First-principles data

* hydroxylated bixbyite In2O3(111) surface with 3.4 bridging OH groups per nm², Mg atom (in C5H5Mg; bonded to 5 C, and to 2 O of the surface) of the adsorbed product of the step O-H* + MgCp2 → O-Mg(C5H5)* + CpH, coverage 0.56 per nm²: r2SCAN+rVV10 (remark: the product may have lower forms) shortest Mg-C bond distance 2.32 Å, d_max(Mg–C) 2.35 Å, length of the shortest bond from magnesium to surface oxygen 1.94 Å, maximum bond length r_max(Mg–O_surf) 1.95 Å, height h above the top non-H atom of the adsorbate-free slab 1.4 Å